Calculated properties

* cleavage of the Hf–O bond by aqueous HF2⁻ in the Hf(OH)3-OHf(OH)3 cluster model of HfO2, no extra explicit waters, [etchant] = 1 mol/L, route where the incoming group first coordinates the metal: ωB97M-V/C-PCM//B3LYP-D4 (remark: this method missed its lab check; the change with temperature is unreliable; a lower path may exist; the metal has fewer neighbors than in many solids, so may react far more easily than its film; the metal may hold too few waters; with so few waters the barrier may be far off; ωB97M-V's barriers on metals are below measured ones; forms with a further bridge, which can be much lower, were left out) log10 of the Eyring rate per bond in s⁻¹ (80 °C, 1 mol/L of etchant) 1.3
* Mo-O bond breaking by H2O in the water-solvated MoO2(OH)-OMoO2OH cluster model of MoO3, +4 explicit H2O, pure H2O, hydrolysis: ωB97M-V/C-PCM//B3LYP-D4 (remark: this method missed its lab check; the change with temperature is unreliable; the metal has fewer neighbors than in many solids, so may react far more easily than its film; the metal may hold too few waters; ωB97M-V's barriers on metals are below measured ones; forms with a further bridge, which can be much lower, were left out) log10 of the Eyring rate per bond in s⁻¹ (80 °C, in pure water) 7.6, log10 of the Eyring rate per bond in s⁻¹ (160 °C, in pure water) 7.6
* Ge–O rupture in Ge(GeH3)(OH)2–OGeH3 by H3PO4 in aqueous medium (cluster model, native GeOx), associative attack at 1 molar etchant, with 3 more water molecules included explicitly: PBE0-D3(BJ)/SMD//B3LYP-D4 (remark: this method missed its lab check; the change with temperature is unreliable) log10 of the Eyring rate per bond in s⁻¹ (80 °C, 1 mol/L of etchant) 4.4, log10 of the Eyring rate per bond in s⁻¹ (160 °C, 1 mol/L of etchant) 3.8
* Si–Ge bond oxidation reaction between SiH(GeH3)2-GeH3 (cluster representation of SiGe) and the aqueous H2O2/NH3 system, extra explicit H2O: 3, etchant: 1 M and preassociated, oxidation: multistep: LC-ωPBE-D3(BJ)/SMD//B3LYP-D4 (remark: this method missed its lab check; the change with temperature is unreliable; ωB97M-V's barriers for Ge and SiGe are far above those from measured etch rates) log10 of the Eyring rate per bond in s⁻¹ (80 °C, 1 mol/L of preassociated etchant) -4.3
* aq. H2O2 oxidation of Ge(SiH3)(OH)2-SiH3 (Ge-Si bond, SiGe cluster model), non-concerted oxidation, 1 mol dm⁻³ etchant, no further explicit water molecules: ωB97M-V/C-PCM//B3LYP-D4 (remark: this method missed its lab check; the change with temperature is unreliable; ωB97M-V's barriers for Ge and SiGe are far above those from measured etch rates) log10 of the Eyring rate per bond in s⁻¹ (80 °C, 1 mol/L of etchant) -5.1
* water-only wet etch step on an oxidized Sn nitride surface (cluster Sn(OH)3-NHSn(OH)3, Sn-N bond hydrolyzed), +3 explicit H2O, pure H2O, hydrolysis: r2SCAN-D4/SMD//B3LYP-D4 (remark: this method missed its lab check; the change with temperature is unreliable; the metal has fewer neighbors than in many solids, so may react far more easily than its film; the metal may hold too few waters; ωB97M-V's barriers on metals are below measured ones; forms with a further bridge, which can be much lower, were left out) log10 of the Eyring rate per bond in s⁻¹ (80 °C, in pure water) 2.1, log10 of the Eyring rate per bond in s⁻¹ (160 °C, in pure water) 3.9
* oxidation of the Si-Si bond in the SiH3-SiH3 cluster (a model for silicon) by Cl2 in aqueous medium, one-step oxidation pathway at c_etchant = 1 M, model with 3 additional explicit H₂O: ωB97M-V/C-PCM//B3LYP-D4 (remark: this method missed its lab check; the change with temperature is unreliable) log10 of the Eyring rate per bond in s⁻¹ (80 °C, 1 mol/L of etchant) -3.4
* HCl-induced splitting of HfF3-OHf(OH)3 (HfO2 model cluster) at its Hf–O bond under aqueous conditions, reactants plus 3 explicit H2O, preformed etchant complex conc. 1 M, incoming group attaches to the metal first: ωB97M-V/C-PCM//B3LYP-D4 (remark: this method missed its lab check; the change with temperature is unreliable; the metal has fewer neighbors than in many solids, so may react far more easily than its film; the metal may hold too few waters; ωB97M-V's barriers on metals are below measured ones; forms with a further bridge, which can be much lower, were left out) log10 of the Eyring rate per bond in s⁻¹ (80 °C, 1 mol/L of preassociated etchant) 2.1
* aqueous oxidation of the Si-B bond of SiH2(OH)-BH3⁻ (a cluster model of boron-doped silicon) by H2O2 with NH3, 3 more explicit waters, c(etchant) = 1 mol/L, etchant preassembled, oxidation in one step: DLPNO-CCSD(T)/CBS//B3LYP-D4 plus ωB97M-V/SMD solvation (remark: this method missed its lab check; the change with temperature is unreliable) log10 of the Eyring rate per bond in s⁻¹ (80 °C, 1 mol/L of preassociated etchant) -3.2
* the aqueous oxidation of the Si-C bond of Si(OH)2F-CH3 (a cluster model of a low-k organosilicate) by H2O2, 3 further explicit waters, etchant at 1 mol/L, multistep oxidation: r2SCAN-D4/SMD//B3LYP-D4 (remark: this method missed its lab check; the change with temperature is unreliable) log10 of the Eyring rate per bond in s⁻¹ (80 °C, 1 mol/L of etchant) -4.2
* HF attack on SiF3-CH2CH2SiH3 (a cluster representing SiC or SiCO) in water leading to Si–C cleavage, associative attack at 1 molar etchant, with 3 more water molecules included explicitly: DLPNO-CCSD(T)/CBS//B3LYP-D4 plus ωB97M-V/SMD solvation (remark: this method missed its lab check; the change with temperature is unreliable) log10 of the Eyring rate per bond in s⁻¹ (80 °C, 1 mol/L of etchant) -10.2
* the aqueous oxidation of the Si-H bond of Si(OSiH3)2(SiH3)-H (a cluster model of silicon's native oxide) by H2O2 with HCl, 3 further explicit waters, etchant at 1 mol/L, its parts already together, one-step oxidation: LC-ωPBE-D3(BJ)/SMD//B3LYP-D4 (remark: this method missed its lab check; the change with temperature is unreliable) log10 of the Eyring rate per bond in s⁻¹ (80 °C, 1 mol/L of preassociated etchant) -10.2
* H3O⁺-assisted Si–O bond cleavage by HF in the low-k organosilicate cluster model Si(CH3)2(OH)-OSi(OH)3 in aqueous solution, direct reaction with 1 M pre-associated etchant without forming an adduct, 3 extra explicit solvent waters: ωB97M-V/SMD//B3LYP-D4 (remark: this method missed its lab check; the change with temperature is unreliable) log10 of the Eyring rate per bond in s⁻¹ (80 °C, 1 mol/L of preassociated etchant) 0.8
* aqueous cleavage of the Ga-O bond of [Ga(OH)3-OSi(OH)3]⁻ (a cluster model of a silicate of Ga) by H2O2 (keeping its O-O bond), plus 3 explicit H2O, etchant conc. 1 M, route beginning with attachment of the incoming group to the metal: r2SCAN-D4/SMD//B3LYP-D4 (remark: this method missed its lab check; the change with temperature is unreliable; the metal has fewer neighbors than in many solids, so may react far more easily than its film; the metal may hold too few waters; ωB97M-V's barriers on metals are below measured ones; forms with a further bridge, which can be much lower, were left out) log10 of the Eyring rate per bond in s⁻¹ (80 °C, 1 mol/L of etchant) 5.4
* Si-C bond oxidation in Si(OSiH3)(OH)2-CH3 (cluster model of a low-k organosilicate) by peracetic acid, aqueous phase, with 3 extra water molecules treated explicitly, 1 mol L⁻¹ etchant, oxidation via a multistep mechanism: LC-ωPBE-D3(BJ)/SMD//B3LYP-D4 (remark: this method missed its lab check; the change with temperature is unreliable; B3LYP-D4 and ωB97M-V disagree, so the saddle may be misplaced) log10 of the Eyring rate per bond in s⁻¹ (80 °C, 1 mol/L of etchant) -15.9
* aqueous Si-N acid hydrolysis of SiF3-N(SiH3)2 (SiN cluster model) with H3O⁺, no further explicit waters, etchant at 1 mol/L, associative path: DLPNO-CCSD(T)/CBS//B3LYP-D4 plus ωB97M-V/SMD solvation (remark: this method missed its lab check; the change with temperature is unreliable; with so few waters the barrier may be far off; ωB97M-V's Si-N barriers are far below those from measured etch rates) log10 of the Eyring rate per bond in s⁻¹ (80 °C, 1 mol/L of etchant) -2.4, log10 of the Eyring rate per bond in s⁻¹ (160 °C, 1 mol/L of etchant) -0.8
* reaction of the F⁻ anion with Al(OH)F(H2O)–NHAl(OH)2(H2O) (model compound for AlN) that cleaves the Al–N linkage in water, plus 3 explicit H2O, etchant conc. 1 M, route beginning with attachment of the incoming group to the metal: LC-ωPBE-D3(BJ)/SMD//B3LYP-D4 (remark: this method missed its lab check; the change with temperature is unreliable; the metal has fewer neighbors than in many solids, so may react far more easily than its film; the metal may hold too few waters; ωB97M-V's barriers on metals are below measured ones; forms with a further bridge, which can be much lower, were left out) log10 of the Eyring rate per bond in s⁻¹ (80 °C, 1 mol/L of etchant) 5.6
* aqueous cleavage of the Si-N bond of SiH3-NHSiH3 (a cluster model of hydrogen-rich nitride or polysilazane) by F⁻, associative attack at 1 molar etchant, with 3 more water molecules included explicitly: r2SCAN-D4/SMD//B3LYP-D4 (remark: this method missed its lab check; the change with temperature is unreliable; rough, as its top isn't a saddle; ωB97M-V's Si-N barriers are far below those from measured etch rates) log10 of the Eyring rate per bond in s⁻¹ (80 °C, 1 mol/L of etchant) 0.7
* the aqueous cleavage of the Ge-O bond of Ge(OGeH3)(OH)2-OGeH3 (a cluster model of GeO2) by H3PO4, 3 further explicit waters, etchant at 1 mol/L, associative path: LC-ωPBE-D3(BJ)/SMD//B3LYP-D4 (remark: this method missed its lab check; the change with temperature is unreliable) log10 of the Eyring rate per bond in s⁻¹ (80 °C, 1 mol/L of etchant) 6.0, log10 of the Eyring rate per bond in s⁻¹ (160 °C, 1 mol/L of etchant) 5.2
* aqueous H2O2/HF oxidation of the edge SiH2-Si bond on an H-terminated Si10 cage representing Si(100), 3 more explicit waters, c(etchant) = 1 mol/L, etchant preassembled, oxidation in one step: PBE0-D3(BJ)/SMD//B3LYP-D4 (remark: this method missed its lab check; the change with temperature is unreliable) log10 of the Eyring rate per bond in s⁻¹ (80 °C, 1 mol/L of preassociated etchant) -5.3
* aqueous-phase hydrolysis of the Si-C linkage by H3O⁺ in the Si(OH)3-CH3 cluster representing a low-κ organosilicate dielectric, extra explicit H2O: 6, etchant: 1 mol/L, mechanism: dissociative: PBE0-D3(BJ)/SMD//B3LYP-D4 (remark: this method missed its lab check; the change with temperature is unreliable; probably too high, as the hydronium must stay beside the bond) log10 of the Eyring rate per bond in s⁻¹ (80 °C, 1 mol/L of etchant) -13.3, log10 of the Eyring rate per bond in s⁻¹ (160 °C, 1 mol/L of etchant) -10.2
* Si-C bond-breaking step in the aqueous etch of Si(OSiH3)(OH)2-CH3 (low-k organosilicate glass cluster model) by two HF, 3 additional explicit water molecules, 1 M preassociated etchant, associative pathway: LC-ωPBE-D3(BJ)/SMD//B3LYP-D4 (remark: this method missed its lab check; the change with temperature is unreliable) log10 of the Eyring rate per bond in s⁻¹ (80 °C, 1 mol/L of preassociated etchant) -14.5
* aqueous acid attack by H3O⁺ on cluster-modeled SiO2 (Si(OH)2F-OSi(OH)3) with hydrolytic Si-O bond rupture, associative attack at 1 molar etchant, with 4 more water molecules included explicitly: r2SCAN-D4/SMD//B3LYP-D4 (remark: this method missed its lab check; the change with temperature is unreliable; probably too high, as the hydronium must stay beside the bond) log10 of the Eyring rate per bond in s⁻¹ (80 °C, 1 mol/L of etchant) 2.1, log10 of the Eyring rate per bond in s⁻¹ (160 °C, 1 mol/L of etchant) 1.9
* Si–N bond scission by aqueous HF/HCl in the SiN_x model cluster Si(OH)3-NHSi(OH)3, 3 additional explicit water molecules, 1 M preassociated etchant, associative pathway: PBE0-D3(BJ)/SMD//B3LYP-D4 (remark: this method missed its lab check; the change with temperature is unreliable; ωB97M-V's Si-N barriers are far below those from measured etch rates) log10 of the Eyring rate per bond in s⁻¹ (80 °C, 1 mol/L of preassociated etchant) 8.7